DFT results

Formula & Symmetry & Case & Theory & Remark & Result \\
\hline
Zn on Al's site near the interface of amorphous Al2O3 on amorphous InGaZn4O7 & - & 5.1 Å into the amorphous Al2O3 from interface 2, at a site bonded to 5 O & TASK & one site in one model; includes a wider rearrangement of the stack; involves a charge at which the stack's own anions bond to each other; not converged with the cell's size; the same calculation in HSE06 missed its lab check & +1/-1 CTL referenced to the VBM of amorphous InGaZn4O7 0.54 eV \\
H/Ge(111) at a coverage of one H on every top-layer Ge atom & - & etch step (*Ge)GeHCl2 + HF(g) + H2O(g) → *GeH + GeHCl2F(g) + H2O(g) (HF breaking the last Ge-Ge back bond, with H2O as the proton's relay), simulation box with 1.25 nm² in-plane area & rev-vdW-DF2//r2SCAN+rVV10 & r2SCAN+rVV10 missed its lab check on barriers; a lower path may exist & activation energy from the adsorbed state 1.89 eV; barrier height relative to the separated reactants 1.06 eV; reverse barrier from the adsorbed products 1.22 eV; overall activation barrier including desorption (largest uphill energy difference from any state to a later one) 1.89 eV \\
CH3CH2OH* → CH3CHOH* + H* on Mo(110) precovered with 3.6 PF3/nm² & - & slab area 1.12 × 10⁻¹⁴ cm² per cell & optB88-vdW//rev-vdW-DF2 & the same calculation in rev-vdW-DF2 missed its lab check on clean surfaces' barriers; any barrier to entering the layer is left out & transition-state energy relative to the gas-phase reactant -0.53 eV \\
amorphous Ga-Zn oxide (Ga:Zn = 5:1) & - & Ga atom (bonded to 4 O at 1.85 to 1.93 Å), defect-free, quenched sample 3 & LAK on r2SCAN geometries & such values missed their lab check; a learned potential made the glass & ⁷¹Ga C_Q 25.9 MHz \\
wurtzite InN & P63mc & interstitial Au, with chemical potentials relative to the elements of -0.94 eV for Au & r2SCAN with HSE06 band edges & an unsure finite-size correction; a lower state may be missing; not checked against measurements & E_form at the VBM (q = +1) 3.50 eV; defect formation energy E^f for a mid-gap Fermi level 3.84 eV \\
amorphous In-Zn oxide (In:Zn = 1:5) & - & In atom (bonded to 5 O; 2.91 Å from the defect) at interstitial H (charge +1; as a hydroxyl; nearest metals Zn at 2.3 Å, Zn at 2.4 Å, In at 2.5 Å, In at 2.7 Å and Zn at 2.9 Å) & DFT (r2SCAN) & such values missed their lab check, which had only other elements; a learned potential made the glass & nuclear quadrupole interaction constant C_Q(¹¹⁵In) 282 MHz; EFG tensor asymmetry 0.62 \\
C2H6* dissociation to C2H5* and H* on C54-phase TiSi2(131) with mixed Si/Ti termination (indexed with a < b < c) & - & - & RPBE//rev-vdW-DF2 & the barrier may be too low, as DFT didn't follow the whole path & intrinsic activation energy of the surface step, from the adsorbed reactant 1.10 eV; transition-state energy relative to the gas-phase reactant 1.05 eV \\
OH-terminated α-cristobalite SiO2(101) with 4.9 OH nm⁻² as single silanols & - & reaction Sn-O-H* + SiH(NMe2)3 → Sn-O-SiH(NMe2)2* + HNMe2 (next cycle's ligand exchange; following O-H* + SnCl4 → O-SnCl3* + HCl and then O-SnCl3* + H2O → O-SnCl2(OH)* + HCl and then O-SnCl2(OH)* + H2O → O-SnCl(OH)2* + HCl and then O-SnCl(OH)2* + H2O → O-Sn(OH)3* + HCl; the grafted Sn is bonded to one O and one OH of the surface), simulation box cross-sectional area: 1.63 nm2 & r2SCAN+rVV10 & includes a rearrangement of the surface; the starting surface has a lower form & zero-point energy correction to the adsorption energy before reaction 0.06 eV \\
gas-phase reaction of RuCl2(CO)2 with SiH2Cl2 giving the oxidative-addition product Ru(SiH2Cl)Cl3(CO)2 & - & - & ωB97X-V & a species has a lower, rearranged form; a species is a high-lying triplet, not what would really form & Si···Cl distance for the cleaved bond in the product 3.27 Å; Mayer bond index for the cleaved Si-Cl bond in the product 0.00; new Ru–Si bond length in the product 2.40 Å; BO_Mayer(Ru–Si) of the new bond in the product 0.82; new Ru–Cl bond length in the product 2.25 Å; BO_Mayer(Ru–Cl) of the new bond in the product 1.12 \\
(0001) surface of LaF3 & - & ligand transfer F* + Ga(CH3)3 → CH3* + GaF(CH3)2, which hands CH3 to a top La atom (originally bonded to 9 F), periodic surface cell, 1.33 nm² in area & r2SCAN+rVV10 & - & C-La separation at the saddle point (bond formed in the reaction) 2.59 Å; Ga-F separation at the saddle point (bond formed in the reaction) 1.92 Å; gallium-carbon distance in the transition-state geometry, for the bond that breaks 3.01 Å; lower bound on the barrier's imaginary frequency along the reaction coordinate at the transition state 84 cm^-1 \\
m-hafnium oxide & - & Mn at the Hf position, -2 charge state with 5 unpaired e⁻ & hybrid DFT (HSE06) & - & distance between Mn and its nearest O neighbour 2.08 Å; spring constant for stretching between manganese and the closest oxygen atom 3.9 eV/Å²; interatomic distance r_Mn–O (2nd nearest O) 2.10 Å; radial Mn–O force constant k_r (2nd closest neighbouring O atom) 3.1 eV/Å²; Mn–O distance (3rd nearest O atom) 2.20 Å; Mn–O bond-stretching force constant k (3rd closest O atom) 1.2 eV/Å² \\
freestanding (001)-oriented ZrO2 thin film 6 cation layers thick, cut from the ferroelectric orthorhombic Pca2_1 phase & - & bulk P ∥ c, 1×2 cell, 3 × [F⁻(ads) on the +P face, substitutional F_O on the −P face] per 53 Å² cell & r2SCAN+rVV10 & not checked against measurements; it may have no barrier to the lower form; only metastable & vacuum-level shift on going from the negatively to the positively polarised face -0.31 eV \\
elementary step CCCH2CH2CH(O)CO* + * → CCCH2CH2CH(C)O* + O* on Ir(100) & - & - & r2SCAN+rVV10//rev-vdW-DF2 & the same calculation in rev-vdW-DF2 missed its lab check & intrinsic activation energy of the surface step, from the adsorbed reactant 1.29 eV \\
zincblende GeSi & - & O–O defect pair (O_i–O_i), an ordered alloy, charge 0, Cs symmetry, local vibrational mode: the 3rd highest of 7, shared by the defect's O and O & RPBE at r2SCAN's lattice & - & harmonic vibrational frequency (64-site supercell, single k-point) 573 cm^-1 \\
Ru substituting for Si at the coincidence interface of Si-terminated CoSi2(111) with Ti(0001) & - & one solute atom per 0.86 nm², matched at 7:12 surface cells, rotated by 10.9°, Ti strained by -2.2% and -2.2% & DFT (r2SCAN) & not checked against measurements; an idealized interface, with no sites tried inside the Ti; the partner has distorted; a lower, rearranged form isn't counted; the host has moments that may be an artifact; the interface was relaxed in a higher electronic state & ΔE_seg for the lowest-energy segregation site, bulk CoSi2 substitutional reference (negative = attractive) -0.07 eV \\
wurtzite aluminum nitride & - & Mn at the Al position, overall spin moment 3 μB when the defect charge is +1, 4 μB when it is 0 & DD-r2SCAN & such values missed their lab check & reorganisation energy λ for q = +1, starting at the q = 0 equilibrium geometry 0.73 eV; Huang–Rhys factor in charge state +1, starting from the geometry of charge state 0 9.3; effective phonon energy at charge +1, +1/0 configuration coordinate 70 meV; reorganisation energy λ for q = 0, starting at the q = +1 equilibrium geometry 0.86 eV; Huang–Rhys factor in charge state 0, starting from the geometry of charge state +1 11; effective phonon energy at charge 0, +1/0 configuration coordinate 73 meV \\